First-principles data

Q: What does HSE06 give for a Cl–vacancy defect pair (ClC–VSi) in 4H-silicon carbide (4H polytype, charge +2, spin 3/2, on the hexagonal site of Si and the quasi-cubic site of C, about Cs symmetry, nucleus: C with 4 Si at 1.88 to 1.89 Å, 2.91 Å from the atom with the most spin, mean of 4 alike) (remark: a state with opposed spins is lower; the ground state is unsure)?
A: The principal ¹³C hyperfine value (smallest in size) is 4.50 MHz, the principal ¹³C hyperfine value (middle in size) is 4.58 MHz, the principal ¹³C hyperfine value (largest in size) is 9.47 MHz and the core-polarization part of the isotropic ¹³C hyperfine coupling is -1.58 MHz.

Q: What does HSE06 give for a Cu substitutional (CuC) in carbon [No. 227] (charge -2, spin 1/2, about Cs symmetry, nucleus: C with 4 C at 1.53 to 1.55 Å, 3.97 Å from the atom with the most spin)?
A: The principal ¹³C hyperfine value (smallest in size) is 18.6 MHz, the principal ¹³C hyperfine value (middle in size) is 18.8 MHz, the principal ¹³C hyperfine value (largest in size) is 26.1 MHz and the core-polarization part of the isotropic ¹³C hyperfine coupling is -2.24 MHz.